DFT results

| crystal | case | method | distance from the Na atom to its nearest neighbour, C (charge +1) [Å] |
|---|---|---|---|
| 4H-SiC | Naᵢ | DD-RSH-CAM | 2.08 |